At the mBEEF level, Zn2GeVAs4 in I-42m (remark: not the ground state; doubtful: it includes the strain energy of another functional's geometry) shows a formation energy of -0.14 eV/atom.

According to PET-MAD-S 1.6 (machine-learned potential), PbGe5Se8 in C2/m (remark: doubtful: it includes the strain energy of another functional's geometry) has a formation energy of -0.19 eV/atom.

According to PET-OMAD-S (machine-learned potential), In5GaSb5As in P3m1 has a formation energy of -0.09 eV/atom.

At the r2SCAN level, ordered AuTe0.5S0.5 in Cmc2_1 (remark: doubtful: it relaxed to a cell whose proportions differ from the given one's by over 8%) shows a formation energy of 0.05 eV/atom.

According to PBEsol, Ni2YGe in P6_3/mmc has a formation energy of -0.64 eV/atom.

According to SG4, AgCu2AsTe4 in I-42m has a formation energy of 0.05 eV/atom.

At the r2SCAN level, PbHf6As2 in P3 shows a formation energy of -0.55 eV/atom.

According to LDA, Sn2CdPbTe4 in P2/m has a formation energy of -0.28 eV/atom.

According to PET-OMat-S (machine-learned potential), ScNbRu in Pmmm has a formation energy of -0.27 eV/atom.

According to LDA, Zn2CaAs2 in P4/nmm has a formation energy of -0.44 eV/atom.

According to vdW-DF-C09, Pt3FeY2Si4 in P-4m2 (remark: doubtful: it includes the strain energy of another functional's geometry) has a formation energy of -1.01 eV/atom.

According to RPA@r2SCAN, RhIr3 in I4/mmm has a formation energy of -0.02 eV/atom.